DFT results

| Compound | Space group | System | Method | γ$_{surf}$ [J/m^2] |
|---|---|---|---|---|
| ordered inverse spinel Zn$_2$TiO$_4$ | - | (110) surface plane | r2SCAN+rVV10 | 1.3 |
| AgV$_2$O$_6$ | P$\bar{1}$ | (01$\bar{1}$) surface plane | r2SCAN meta-GGA | 0.5 |
| NaZn$_2$InTe$_4$ | I$\bar{4}$2m | (001) surface plane | r2SCAN+rVV10 | 0.4 |
| Th4OsBi3 | P2/c | (011) surface | r2SCAN+rVV10 | 1.0 |